1. (101) surface of α-cristobalite SiO₂ with 4.9 Q³ silanols/nm², band of the symmetric C-H stretch of CH3 bonded to Al (4 modes per cell) at the reacting site after the step O-SiMe3* + Al2Me6 → O-Al2Me5* + SiMe4 (earlier: SiMe3(NMe2) binds at O-H and loses NMe2 as HNMe2), computational cell 1.6 nm² in area: DFT-PBEsol (remark: not checked against measurements; the product may have lower forms; rough, from few k-points) absolute IR intensity A per cell (E ∥ surface, both directions summed) 61 km/mol
2. otherwise clean Si0.75Ge0.25(001)-2×1, band of the bend of SiH bonded to three Si (mixed with the bend of SiH bonded to Ge and two Si; 2 modes per cell) at the reacting site before the step H* + H* → H2(g) (at the two atoms of one dimer (Si-H and Si-H)), 2.4 nm² cell: rev-vdW-DF2 (remark: not checked against measurements) infrared intensity per cell for polarization perpendicular to the surface 0.0 km/mol
3. β-Si₃N₄(0001) covered with NH₂ (6.0 nm⁻²) and NH (6.0 nm⁻²), band of the bend of NH bonded to Ru and Si (mixed with the bend of CH bonded to two C and Ru; the higher in wavenumber of 2 such; one mode per cell) at the reacting site after the step N-H* + RuCp2 → N-Ru(C5H5)* + CpH, computational cell 1.5 nm² in area: HSE06-D3(BJ) (remark: not checked against measurements; the product may have lower forms) infrared intensity per cell for polarization perpendicular to the surface 50 km/mol
4. H-covered Si(110), band of the bend of SiH bonded to Ge and two Si (4 modes per cell) at the reacting site before the step H* + H* → H2(g) (at two bonded surface atoms (Si-H and Ge-H)), 1.3 nm² cell: r2SCAN+rVV10 (remark: not checked against measurements) infrared intensity per cell for polarization perpendicular to the surface 1.8 km/mol
5. bare Ru(0001), band of the wag of CH2 bonded to O and Ru (one mode per cell) at the reacting site after the step OMe* → H2C=O* + H* (earlier: OMe is adsorbed alone), 1.0 nm² cell: rev-vdW-DF2 (remark: not checked against measurements; the product may have lower forms) infrared intensity per cell for polarization perpendicular to the surface 0.4 km/mol
6. OH-terminated amorphous HfO₂ (6.7 OH nm⁻²), band of the bend of OH bonded to two Hf (the 2nd highest in wavenumber of 5 such; one mode per cell) at the reacting site after the step O-H* + O-HfCl3* → (O)2HfCl2* + HCl (earlier: HfCl4 binds at O-H and loses Cl as HCl), computational cell 1.2 nm² in area: DFT-PBEsol (remark: not checked against measurements; one small patch, and a learned potential made the glass; the product may have lower forms) infrared intensity per cell for polarization perpendicular to the surface 1.4 km/mol
7. OH-terminated amorphous InGaZnO₄ (6.9 OH nm⁻²), band of the antisymmetric C-H stretch of CH3 bonded to C (4 modes per cell) at the reacting site before the step O-SiH2(NEt2)* + H2O → O-SiH2(OH)* + HNEt2 (earlier: SiH2(NEt2)2 binds at O-H and loses NEt2 as HNEt2), computational cell 1.2 nm² in area: r2SCAN+rVV10 (remark: not checked against measurements; one small patch, and a learned potential made the glass) infrared intensity per cell for polarization perpendicular to the surface 40 km/mol
8. uncovered (110) face of molybdenum, band of the C-H stretch of CH3 bonded to N (the higher in wavenumber of 2 such; 2 modes per cell) at the reacting site before the step NMe2* → NMe* + CH3* (earlier: NMe2 is adsorbed alone), computational cell 1.1 nm² in area: rev-vdW-DF2 (remark: not checked against measurements) infrared intensity per cell for polarization perpendicular to the surface 60 km/mol